## Zr6PtPd intermetallic (space group Pm-3), point defect Ti_Zr, 1 out of 24
r2SCAN results
density of states within about 0.4 eV of the Fermi energy: 1.065 states/eV per atom

## SnSi3C (space group Imm2), (010) surface plane, 3.8 Å thick
PBEsol results
density of states within about 0.2 eV of the Fermi energy: 0.225 states/eV per atom

## Sr4P2ClBr (space group P2/m), K substituting for Sr (next to 1 Br, 2 Cl and 3 P), 1 in 16
PBEsol results
total spin moment m_s of the cell: 1 μ_B
highest spin magnetic moment among all atomic sites: 0.230 μ_B

## AgAlSTe (space group I212121), Se substituting for Te, 1 in 8
r2SCAN results
substitution energy E_sub: -0.7 eV